## hexagonal SnAlZr₄N₂ (P6̄m2, hexagonal)
r²SCAN results
5p-projected electron count per Sn site in the occupied bands: 2.7
occupied Sn 5p band center relative to the Fermi level: -3.52 eV
2p-projected electron count per N site in the occupied bands: 4.0
occupied N 2p band center relative to the Fermi level: -5.39 eV